Calculated properties

* CrNiF6 [R-3]: LAK magnetic moment per atom 0.00 μ_B/atom
* FeRuRh10 [C2/m]: vdW-DF2 (remark: not the ground state) magnetic moment per atom 0.30 μ_B/atom
* PrNiO3 [R-3c]: DFT-PBEsol magnetic moment per atom 0.38 μ_B/atom
* MnCo2Sn3 [Cmmm]: DFT-HSE06 (remark: doubtful: it relaxed to a cell whose proportions differ from the given one's by over 8%) magnetic moment per atom 1.21 μ_B/atom
* Fe3PbSn2 [P6/mmm]: optPBE-vdW (remark: not the ground state) magnetic moment per atom 1.01 μ_B/atom
* Mn4Zn3GaGe4 [Amm2]: DFT-r2SCAN magnetic moment per atom 0.83 μ_B/atom
* Ta2W2Co [I4/mmm]: DFT-r2SCAN (remark: not the ground state) magnetic moment per atom 0.35 μ_B/atom
* Mn3MoCo4 [I4/mmm]: DFT-PBEsol (remark: doubtful) magnetic moment per atom 0.17 μ_B/atom
* CoPd5 [Cmmm]: DFT (LDA) magnetic moment per atom 0.60 μ_B/atom
* MoSi5Sn6 [P3m1]: PBEsol+SOC magnetic moment per atom 0.17 μ_B/atom
* IrPtRu2Ni4Si4 [I4mm]: DFT-r2SCAN magnetic moment per atom 0.24 μ_B/atom
* Mn3ZnC [Pm-3m]: r²SCAN+SOC magnetic moment per atom 1.96 μ_B/atom; vs experiment: saturation moment per atom = 0.948 μB (perovskite, ferromagnetic, per Mn atom)
* MnBeZn2O4 [I-42m]: MS1 magnetic moment per atom 0.62 μ_B/atom
* θ-MnN [I4/mmm], +1.6% biaxial strain in the (001) plane: DFT (LDA) magnetic moment per atom 0.00 μ_B/atom
* FeCo2AlC [P4/mmm]: DFT-HSE06 magnetic moment per atom 0.96 μ_B/atom
* OsHBr6 [C2/m]: rVV10 magnetic moment per atom 0.00 μ_B/atom